[BEEF-vdW] Ti3Co5Al2 (space group P4/mmm), (101) surface, 11.4 Å film: work function = 4.04 eV
[DFT-r2SCAN] Ca-Cu-Ga compound Ca2Cu2Ga (space group Immm), (100) surface plane, 8.5 Å film: work function = 3.13 eV
[DFT (LDA)] Sc3SeS2(001) slab (space group Immm), 16.7 Å film: work function = 3.25 eV
[r2SCAN+rVV10] Co-Pt-Ni-Al compound Co2PtNi2Al5 (space group P4/mmm), (110) surface plane, 4.0 Å film: work function = 4.90 eV
[r2SCAN+rVV10] scandium tungsten bismuth oxide Sc2WBiO8 (space group Cmmm), (010) surface plane, 3.4 Å film: work function = 5.68 eV
[DFT-HSE06] zirconium platinum silicide ZrPtSi (space group P-62m), (10-10) surface plane, 3.8 Å film (remark: doubtful: the run may have ended in a false, metastable or unconverged electronic or spin state): work function = 4.69 eV
[DFT-PBEsol] YPdBC(100) slab (space group P4/nmm), 9.3 Å film: work function = 3.77 eV
[DFT-PBEsol] Cr-Ni compound CrNi5 (space group P-62m), (10-10) surface plane, 14.7 Å film: work function = 4.83 eV
[DFT-HSE06] La-Pt-Pd compound La2PtPd, (11-20) thin film, about 8 Å thick ({110} on the underlying cubic axes), with Y for the outermost La: work function = 3.55 eV
[vdW-DF] titanium niobium carbide TiNb2C (space group P63/mmc), (10-10) surface plane, 13.3 Å film: work function = 3.06 eV
[DFT-PBEsol] SnGeTe3, 2D sheet: work function = 4.87 eV
[DFT-HSE06] Sn5Se5S(100) slab (space group C2/m), 12.2 Å film: work function = 5.30 eV
[r2SCAN+rVV10] silver tin selenide Ag2Sn3Se8 (space group C2/m), (100) surface plane, 12.5 Å film: work function = 5.90 eV
[r2SCAN+D3(BJ)+SOC] Nb-Rh-Pt-Cu compound NbRhPtCu (space group I-4m2), (100) surface plane, 3.9 Å film: work function = 5.00 eV
[r2SCAN+SOC] Mn-Ir compound MnIr3 (space group Pm-3m), (111) surface plane, 4.4 Å film: work function = 4.87 eV
[r2SCAN+SOC] Th-Pt-Al compound ThPtAl (space group P-62m), (10-10) surface plane, 6.2 Å film: work function = 2.87 eV